DFT-HSE06 run on B2F2O3Pb (P31m), neutral missing fluorine atom, 24 atoms per supercell finished: calculated maximum gap around the Fermi energy = 4.606 eV, calculated energy gap between occupied and unoccupied states = 0.781 eV, total spin magnetic moment of the cell = 1 μ_B, max. atomic spin moment m_s = 0.086 μ_B
PBEsol+DMFT run on C5NbTa2V2 (R-3m) finished: max. long-lived d moment (PM state) = 0.198 μ_B, max. d-shell μ_inst = 1.772 μ_B